DFT results

crystal & case & functional & remark & result \\
\hline
amorphous SiO2 with 4.1 OH per nm² & reaction O-[C3H9Si]* + Al(iBu)3 → O-Al(iBu)2* + [C3H9Si]iBu (Al(iBu)3 = triisobutylaluminium) at a full inhibitor layer of (dimethylamino)trimethylsilane (bound by SiMe3(NMe2) + H* → SiC3H9* + C2H7N; 2.8 per nm²), less one molecule per cell,, 1.45 nm² cell, gas at 10 Pa & transition-state theory on optB88-vdW//r²SCAN+rVV10 & not checked against measurements; includes a rearrangement of the surface; one patch of a glass that a learned potential made; the slab has a lower form; with estimated vibrations & log10 of the net rate per site in s⁻¹ at 150 °C, ignoring competing reactions -17.2; log10 of the net rate per site in s⁻¹ at 250 °C, ignoring competing reactions -14.6; log10 of the net rate per site in s⁻¹ at 350 °C, ignoring competing reactions -12.9 \\
a-HfO2 slab with 6.7 surface OH per nm² & reaction O-[C5H10F3Si]* + Hf(NMe2)4 → O-Hf(NMe2)3* + [C5H10F3Si]NMe2 (Hf(NMe2)4 = tetrakis(dimethylamido)hafnium) at a full inhibitor layer of (dimethylamino)dimethyl(3,3,3-trifluoropropyl)silane (bound by SiMe2(C2H4CF3)(NMe2) + H* → SiC5H10F3* + C2H7N; 1.7 per nm²), 1.19 nm² surface unit cell, gas-phase pressure of 10 Pa & transition-state theory on optB88-vdW//r²SCAN+rVV10 & not checked against measurements; an unconfirmed saddle; one patch of a glass that a learned potential made; other bonds change too; with estimated vibrations & lg(k/s⁻¹) for the reaction starting from the adsorbed state, 250 °C -6.5 \\
clean TiN(100) & reaction Si(nPr)Cl3 → SiC3H7Cl2* + Cl* (Si(nPr)Cl3 = trichloro(propyl)silane), 1.16 nm² surface unit cell, gas-phase pressure of 10 Pa & transition-state theory on r²SCAN+rVV10 & this method missed its lab check on sticking probabilities; its electronic state is in doubt & log10 of the net rate per site in s⁻¹ at 150 °C, ignoring competing reactions -2.0; log10 of the net rate per site in s⁻¹ at 250 °C, ignoring competing reactions 1.0; log10 of the net rate per site in s⁻¹ at 350 °C, ignoring competing reactions 2.9; log10 of the net rate per site in s⁻¹ at 450 °C, ignoring competing reactions 2.7 \\
W(110), with half a layer of O in threefold hollows (2×1) & reaction RuCp2 → C10H9Ru* + H* (by C-H scission, on the surface's metal atoms; RuCp2 = bis(cyclopentadienyl)ruthenium), 1.13 nm² cell, gas at 10 Pa & transition-state theory on optB88-vdW//r²SCAN+rVV10 & r2SCAN+rVV10 missed its lab check on sticking probabilities & Arrhenius activation energy of the reaction from the adsorbed state at 250 °C 0.61 eV; lg(k/s⁻¹) for the reaction starting from the adsorbed state, 250 °C 6.2; log10(k_−1/s⁻¹) for the reverse step at 250 °C 4.9; log10 of the reaction probability per impingement at T = 250 °C -3.6 \\
bare (0001) face of ruthenium & reaction Si(NCO)4 → Si(NCO)3* + NCO*, slab cell with a surface area of 1.01 nm² & RPBE//r²SCAN+rVV10 & not checked against measurements & energy change from isolated reactants to adsorbed products, surface annealed 0.25 eV \\